Simulation summary

Sc5GeSe5 (C2/m, no. 12) by PBEsol -> phonon-limited resistivity at 300 K along the best direction 23.91 μΩ cm, ratio of the highest to the lowest resistivity by direction 1.27, phonon-limited resistivity at 77 K by Ziman's formula 3.25 μΩ cm, rise of the phonon-limited resistivity with temperature at 300 K 0.380 % per K, Drude lifetime of the electrons at 300 K 21.6 fs, plasma energy in PBEsol 2.91 eV
intermetallic BaPd2In3 (P6/mmm, no. 191) by r2SCAN -> ratio of the second-greatest to the greatest of the three principal plasma energies 0.82, share of sunlight that a flat surface absorbs 33 %, transmittance of daylight through a film 10 nm thick 45 %, plasmonic quality −ε1/ε2 at 633 nm 1.00, reflectance at 633 nm 66 %, contrast of the reflectance between polarisations at 633 nm 14 points
Sr4Cu2O7 (strontium copper oxide) (P21/c, no. 14), gap: G0W0, wavelength: 633, pitch: 285, height: 316 by Meep, on r²SCAN+rVV10 with the gap of G0W0 from r²SCAN -> efficiency of a flat lens's zone at 633 nm 81.8 %
HgGa2Se3 (mercury gallium selenide) (Pmma, no. 51), temperature: 300, grain: 20 by Boltzmann equation in r²SCAN -> mean lattice thermal conductivity at 300 K by the Boltzmann equation in r2SCAN 0.85 W/(m K), lattice thermal conductivity in its worst direction at 300 K by the Boltzmann equation in r2SCAN 0.49 W/(m K), ratio of the best direction's lattice thermal conductivity to the worst's at 300 K by the Boltzmann equation in r2SCAN 2.67, mean width of the phonons, as a share of their frequency, at 300 K by the Boltzmann equation in r2SCAN 5.30 %, share of the lattice thermal conductivity that is tunnelling between modes at 300 K by the Boltzmann equation in r2SCAN 15.00 %, mean lattice thermal conductivity in r2SCAN at 300 K in grains of 20 nm 0.66 W/(m K)
BeGeAs2 (I-42d) by DD-r²SCANH with spin-orbit coupling -> excess of the least direct gap over the band gap by DD-r2SCANH 0.46 eV
In5As3S3 (Cm, no. 8) by HSE06 -> calculated band gap 1.4 eV
intermetallic NiPdSn2 (Pmc21, no. 26) by r2SCAN -> magnetic moment 0.0 μB/atom
Ti2NbSn (Cmcm), (001) surface by r2SCAN -> work function 4.3 eV
CoTi2O5 (Cmcm) by r²SCAN+U -> free path beyond which half of the heat is carried at 300 K by the Boltzmann equation in r2SCAN+U 57.4 nm, share of the heat-carrying phonons' scattering that is by four-phonon collisions at 300 K by the Boltzmann equation in r2SCAN+U 7.6 %, share of the lattice thermal conductivity in r2SCAN+U at 300 K that is left in grains of 50 nm 51.9 %
MgHg2Te3 (magnesium mercury telluride) (Cc, no. 9) by AMSET without the carriers' screening of phonons (r²SCAN's bands fitted to HSE06's, with spin-orbit coupling) -> share of polar phonons in the pure crystal's scattering of electrons at 900 K 96 %, ratio of the best axis's peak power factor with electrons at 900 K by AMSET to the worst axis's at that doping 1.0, peak power factor with electrons at 900 K by AMSET along the best axis 3.8 μW/(cm K²), conductivity with 10¹⁹ electrons per cm³ at 900 K by AMSET 165 S/cm, mobility with 10¹⁹ electrons per cm³ at 900 K by AMSET 103 cm²/(V s)
intermetallic YZrPt6 (Fm-3m, no. 225), spin-orbit: if heavy by the Boltzmann equation for a metal (r²SCAN, scaled by Ziman's formula, with PBEsol's spin-orbit correction) -> phonon-limited resistivity at 77 K by Ziman's formula 2.98 μΩ cm
BaPd2S4 (barium palladium sulfide) (P21/m, no. 11) by HSE06 -> calculated least direct gap 1.95 eV
SrPd2Ge2 (strontium palladium germanide) (I4/mmm, no. 139) by r2SCAN -> density 7.44 g/cm³, energy above competing phases -30 meV/atom, cohesive energy 4.28 eV/atom, states at Fermi level 0.53 per eV per atom
intermetallic Zr3Al (Pm-3m, no. 221) by r2SCAN -> phonon-limited resistivity at 300 K along the best direction in r2SCAN, with any correction for spin-orbit coupling 36.51 μΩ cm
Mg2SnSiP4 (I-4, no. 82) by r2SCAN -> lattice thermal conductivity along a at 300 K by the Boltzmann equation in r2SCAN 17.06 W/(m K), lattice thermal conductivity along b at 300 K by the Boltzmann equation in r2SCAN 17.06 W/(m K), lattice thermal conductivity along c at 300 K by the Boltzmann equation in r2SCAN 16.59 W/(m K), free path beyond which half of the heat is carried at 300 K by the Boltzmann equation in r2SCAN 224.8 nm, mean lattice thermal conductivity with one isotope of each element at 300 K by the Boltzmann equation in r2SCAN 17.73 W/(m K), share of the heat-carrying phonons' scattering that is by four-phonon collisions at 300 K by the Boltzmann equation in r2SCAN 5.8 %
yttrium oxyselenide(01-11) surface (P-3m1, no. 164) by r2SCAN -> ionization potential 4.9 eV
BaCaMgP2 (barium calcium magnesium phosphide) (P3m1, no. 156) by r2SCAN -> formation energy -1.2 eV/atom
Sr3La4O9 (strontium lanthanum oxide) (Cc, no. 9) by r2SCAN -> lattice thermal conductivity along a at 300 K by the Boltzmann equation in r2SCAN 2.44 W/(m K), lattice thermal conductivity along b at 300 K by the Boltzmann equation in r2SCAN 2.43 W/(m K), lattice thermal conductivity along c at 300 K by the Boltzmann equation in r2SCAN 2.39 W/(m K), free path beyond which half of the heat is carried at 300 K by the Boltzmann equation in r2SCAN 23.6 nm, mean lattice thermal conductivity with one isotope of each element at 300 K by the Boltzmann equation in r2SCAN 2.41 W/(m K), share of the heat-carrying phonons' scattering that is by four-phonon collisions at 300 K by the Boltzmann equation in r2SCAN 7.5 %
B-type yttria by PBE0, of the electrons alone, at long wavelengths -> birefringence 0.036, refractive index 1.953 [expt.: refractive index 1.97 (B, at 589 nm)]
Ca3SnTe4 (R-3m), (01-18) surface by r2SCAN -> surface energy 0.3 J/m2
Ti4NbC4 (I4/m) by phonons alone in r²SCAN, at 300 K -> mean free path of electrons at 300 K in r2SCAN, with any correction for spin-orbit coupling 5.0 nm, phonon-limited resistivity at 300 K in r2SCAN, with any correction for spin-orbit coupling 32.12 μΩ cm
LaYZnAl3 (R3m) by r2SCAN -> bulk modulus 73 GPa
Ag2BeSiS4 (I-4, no. 82) by HSE06 with spin-orbit coupling where it matters, at 300 K -> density-of-states mass of the electrons in HSE06 0.26 mₑ
Be2SnSiP4 (I-4, no. 82) by r2SCAN -> lattice thermal conductivity in its best direction at 300 K by the Boltzmann equation in r2SCAN 46.22 W/(m K)
Ta2N (P-31m), (20-21) surface by r2SCAN -> work function 3.6 eV
GaAlAsP (R3m, no. 160) by r²SCAN's bands fitted to HSE06's (with spin-orbit coupling) -> band gap of the bands used, in HSE06 with spin-orbit coupling 1.98 eV
Sr2La2O5 (Cmce) by HSE06 -> calculated band gap 5.0 eV
intermetallic Zr4NiCu(111) surface (I422, no. 97), no spin by r2SCAN -> work function 3.6 eV
intermetallic ZrTaNi6 (P-6m2, no. 187) by r2SCAN -> bulk modulus 217 GPa
Ti2NbC (titanium niobium carbide) (C2/m, no. 12) by isotropic Eliashberg theory in r²SCAN -> superconducting temperature by isotropic Eliashberg theory in r2SCAN, with any correction for spin-orbit coupling 3.7 K
InAl2N3 (Cmc21) by r2SCAN -> density-of-states mass of the electrons 0.28 mₑ, density-of-states mass of the holes 2.12 mₑ, electrons' least distance to the next band, among the states near their edge 2.28 eV, electron mass in the lightest direction 0.28 mₑ, electron mass in the heaviest direction 0.29 mₑ, distance from the electrons' edge to the other spin's 0.00 eV
Cd3ZnO4 (cadmium zinc oxide) (Pmn21, no. 31) by r2SCAN -> shear modulus 21 GPa, Young's modulus 59 GPa